1. VZrGe [P4/nmm]: HSE06 bulk modulus 164 GPa
2. SnSi<sub>3</sub>CGe<sub>3</sub> [Pm]: SevenNet-0 (machine-learned potential) bulk modulus 61 GPa
3. ordered HfSi<sub>0.75</sub>Ge<sub>0.25</sub> [Pm]: PBEsol bulk modulus 155 GPa
4. Au2SbSn [Pm]: MACE-MPA-0 (machine-learned potential) bulk modulus 67 GPa
5. ZrY<sub>2</sub>P<sub>3</sub> [I4/mmm]: r2SCAN bulk modulus 105 GPa
6. ordered Ba<sub>0.5</sub>Sr<sub>0.5</sub>Li<sub>2</sub> [Immm]: PBEsol bulk modulus 12 GPa
7. Al<sub>3</sub>InAsSb<sub>3</sub> [Amm2]: rev-vdW-DF2 bulk modulus 50 GPa
8. AlAuScLi [F-43m]: MACE-MPA-0 (machine-learned potential) bulk modulus 87 GPa
9. AlOsO<sub>4</sub> [P2<sub>1</sub>/c]: PBEsol bulk modulus 247 GPa
10. CrBa<sub>2</sub>TeO<sub>6</sub> [Fm-3m]: HSE06 bulk modulus 150 GPa
11. Hf<sub>4</sub>C<sub>2</sub>SiSn [P-6m2]: PBEsol bulk modulus 161 GPa
12. Ba2HfS2Te2 [I4/mmm]: PET-OMat-S (machine-learned potential) bulk modulus 43 GPa